Calculated properties

1. Zn2AlO2N (Cmc21), holes: HSE06 with spin–orbit coupling Seebeck coefficient at 900 K (doping 1e+18 per cm³) 816 μV/K, Seebeck coefficient at 900 K (doping 1e+19 per cm³) 618 μV/K, Seebeck coefficient at 900 K (doping 1e+20 per cm³) 421 μV/K, Seebeck coefficient at 900 K (doping 1e+21 per cm³) 240 μV/K
2. SnAg2CaS4 (I-42m, tetragonal), p-type carriers: r²SCAN with spin–orbit coupling Seebeck coefficient at 900 K (doping 1e+18 per cm³) 800 μV/K, Seebeck coefficient at 900 K (doping 1e+19 per cm³) 604 μV/K, Seebeck coefficient at 900 K (doping 1e+20 per cm³) 407 μV/K, Seebeck coefficient at 900 K (doping 1e+21 per cm³) 220 μV/K
3. Mg3Sr2H10 (C2/m, monoclinic), conduction electrons: r²SCAN with spin–orbit coupling Seebeck coefficient at 900 K (doping 1e+18 per cm³) -645 μV/K, Seebeck coefficient at 900 K (doping 1e+19 per cm³) -447 μV/K, Seebeck coefficient at 900 K (doping 1e+20 per cm³) -252 μV/K, Seebeck coefficient at 900 K (doping 1e+21 per cm³) -89 μV/K
4. CaSn4Se5 (Immm), electrons: r²SCAN with spin–orbit coupling (remark: The undoped crystal's own electrons and holes change the coefficient by 10 μV/K or more up to 10¹⁸ per cm³ at 300 K, up to 10¹⁹ at 600 K and up to 10²⁰ at 900 K, and the second set's often at heavier doping and lower temperature too. Those values, of which some even have their sign reversed, hang on the gap, and on giving electrons and holes the same relaxation time. r2SCAN usually makes a gap too narrow. HSE06 gives these bands a gap of 0.23 eV) Seebeck coefficient at 900 K (doping 1e+18 per cm³) 36 μV/K, Seebeck coefficient at 900 K (doping 1e+19 per cm³) -36 μV/K, Seebeck coefficient at 900 K (doping 1e+20 per cm³) -191 μV/K, Seebeck coefficient at 900 K (doping 1e+21 per cm³) -92 μV/K
5. SrV2O6 (Pnma), electrons: r²SCAN with spin–orbit coupling (remark: The electrons are so heavy that they may hop rather than move in bands, which the calculation assumes) Seebeck coefficient at 900 K (doping 1e+18 per cm³) -888 μV/K, Seebeck coefficient at 900 K (doping 1e+19 per cm³) -690 μV/K, Seebeck coefficient at 900 K (doping 1e+20 per cm³) -491 μV/K, Seebeck coefficient at 900 K (doping 1e+21 per cm³) -290 μV/K
6. In5AuS8 (F-43m, cubic), conduction electrons: r²SCAN with spin–orbit coupling (remark: The undoped crystal's own electrons and holes change the coefficient by 10 μV/K or more up to 10¹⁸ per cm³ at 300 K, up to 10¹⁹ at 600 K and up to 10¹⁹ at 900 K, and the second set's often at heavier doping and lower temperature too. Those values hang on the gap, and on giving electrons and holes the same relaxation time. r2SCAN usually makes a gap too narrow. HSE06 gives these bands a gap of 0.56 eV) Seebeck coefficient at 900 K (doping 1e+18 per cm³) -80 μV/K, Seebeck coefficient at 900 K (doping 1e+19 per cm³) -83 μV/K, Seebeck coefficient at 900 K (doping 1e+20 per cm³) -67 μV/K
7. β-YF3-type samarium trifluoride, p-type carriers: DFT-HSE06 (remark: The holes are so heavy that they may hop rather than move in bands, which the calculation assumes) Seebeck coefficient at 900 K (doping 1e+18 per cm³) 939 μV/K, Seebeck coefficient at 900 K (doping 1e+19 per cm³) 741 μV/K, Seebeck coefficient at 900 K (doping 1e+20 per cm³) 542 μV/K, Seebeck coefficient at 900 K (doping 1e+21 per cm³) 344 μV/K
8. ScCuBaSe3 (Cmcm, orthorhombic), p-type carriers: r²SCAN with spin–orbit coupling (remark: The undoped crystal's own electrons and holes change the coefficient by 10 μV/K or more up to 10¹⁸ per cm³ at 900 K, and the second set's often at heavier doping and lower temperature too. Those values hang on the gap, and on giving electrons and holes the same relaxation time. r2SCAN usually makes a gap too narrow. HSE06 gives these bands a gap of 1.37 eV) Seebeck coefficient at 900 K (doping 1e+18 per cm³) 368 μV/K, Seebeck coefficient at 900 K (doping 1e+19 per cm³) 431 μV/K, Seebeck coefficient at 900 K (doping 1e+20 per cm³) 251 μV/K, Seebeck coefficient at 900 K (doping 1e+21 per cm³) 105 μV/K
9. Y2SrBa3Sb2O12 (R3, rhombohedral), conduction electrons: r²SCAN with spin–orbit coupling Seebeck coefficient at 900 K (doping 1e+18 per cm³) -613 μV/K, Seebeck coefficient at 900 K (doping 1e+19 per cm³) -417 μV/K, Seebeck coefficient at 900 K (doping 1e+20 per cm³) -241 μV/K, Seebeck coefficient at 900 K (doping 1e+21 per cm³) -95 μV/K
10. strontium tungsten oxide (P4/nbm, tetragonal), conduction electrons: HSE06 with spin–orbit coupling Seebeck coefficient at 900 K (doping 1e+18 per cm³) -696 μV/K, Seebeck coefficient at 900 K (doping 1e+19 per cm³) -498 μV/K, Seebeck coefficient at 900 K (doping 1e+20 per cm³) -303 μV/K, Seebeck coefficient at 900 K (doping 1e+21 per cm³) -135 μV/K
11. AlIn3F6 (Fmmm, orthorhombic), conduction electrons: r²SCAN with spin–orbit coupling Seebeck coefficient at 900 K (doping 1e+18 per cm³) -686 μV/K, Seebeck coefficient at 900 K (doping 1e+19 per cm³) -494 μV/K, Seebeck coefficient at 900 K (doping 1e+20 per cm³) -297 μV/K, Seebeck coefficient at 900 K (doping 1e+21 per cm³) -110 μV/K
12. In2ZnGeN4 (I-42m, tetragonal), conduction electrons: HSE06 with spin–orbit coupling Seebeck coefficient at 900 K (doping 1e+18 per cm³) -387 μV/K, Seebeck coefficient at 900 K (doping 1e+19 per cm³) -200 μV/K, Seebeck coefficient at 900 K (doping 1e+20 per cm³) -70 μV/K